Calculations on amorphous Al77Ti14Hf9 oxide with r2SCAN+rVV10 (remark: a learned potential made the glass) yield a material density of 4.08 g cm⁻³.
With r2SCAN+rVV10, we obtain for amorphous TiO2–Ta2O5–ZrO2 (77.2 mol% TiO2, 8.7 mol% Ta2O5, 14.1 mol% ZrO2) (remark: a learned potential made the glass) an amorphous limit of thermal conductivity (Cahill–Pohl) at 300 K of 1.1 W/m-K, a high-temperature amorphous limit of thermal conductivity (Cahill–Pohl) of 1.3 W/m-K, a longitudinal sound velocity vl of 5.79 km s⁻¹ and a shear wave speed of 2.99 km s⁻¹.
Calculations on amorphous Ge16Si9As22Se32.9S20.1 (at.%) with HSE (remark: a learned potential made the glass) yield a calculated band gap Eg excluding band-tail states of 2.214 eV.
With r2SCAN+rVV10, we obtain for amorphous Si50N39H11 at 2.552 g/cm³ (remark: a learned potential made the glass) a mean Born effective charge (BEC) on hydrogen atoms of -0.30 e, a mean Born effective charge (BEC) on nitrogen atoms of -2.77 e and a mean Born effective charge (BEC) on silicon atoms of 2.24 e.
Calculations on amorphous ZrO2–Ta2O5–Al2O3 (67.5 mol% ZrO2, 22.5 mol% Ta2O5, 9.9 mol% Al2O3) with r2SCAN+rVV10 (remark: a learned potential made the glass; this method failed its lab check; its conductivities tend to be low) yield an Allen–Feldman κ at 600 K of 1.03 W/m-K.
With r2SCAN+rVV10, we obtain for amorphous Si55N45 (2.652 g/cc) (remark: a learned potential made the glass) an elastic modulus of 190.920 GPa, an average coordination number of 3.503, a mean bond length ⟨d⟩ of 1.906 Å, a formation energy per atom of -0.734 eV atom⁻¹ and a P of -5.159 GPa.
Calculations on amorphous Ga56Al36Sn8 oxide with r²SCAN (remark: a learned potential made the glass) yield a DC dielectric constant of 9.574.
With HSE, we obtain for Se on O's site in amorphous In2O3 (mean over sites) (remark: this method failed its lab check; a learned potential made the glass; often metastable) a charge-state transition level (+2/+1) referenced to the VBM of 2.45 eV and a charge-state transition level (+2/+1) under the CBM of -0.32 eV.
Calculations on amorphous B0.51Si0.49O1.23N0.35 with r2SCAN with HSE06's shift (remark: a learned potential made the glass) yield a calculated Tauc-plot optical bandgap of 5.756 eV and a refractive index at a wavelength of 633 nm of 1.562.
With r2SCAN+rVV10, we obtain for amorphous Sn54Ga23In14Zn9 oxide (remark: a learned potential made the glass) a harmonic specific heat at 500 K of 0.468 J g⁻¹ K⁻¹ and a harmonic specific heat at 600 K of 0.484 J g⁻¹ K⁻¹.
With r2SCAN+rVV10, we obtain for amorphous Ge50Si11S39 (at.%) (remark: a learned potential made the glass) a mean Born effective charge (BEC) on germanium atoms of 0.83 e, a mean Born effective charge (BEC) on sulfur atoms of -1.82 e and a mean Born effective charge (BEC) on silicon atoms of 2.76 e.
With r2SCAN+rVV10, we obtain for amorphous Si0.56Al0.22Zr0.22O1.33N0.37 (remark: a learned potential made the glass; this method failed its lab check; its conductivities tend to be low) an Allen–Feldman κ at 100 K of 0.412 W/m-K, an Allen–Feldman κ at 150 K of 0.602 W/m-K, an Allen–Feldman κ at 200 K of 0.742 W/m-K, an Allen–Feldman κ at 250 K of 0.845 W/m-K, an Allen–Feldman κ at 400 K of 1.03 W/m-K and an Allen–Feldman κ at 500 K of 1.09 W/m-K.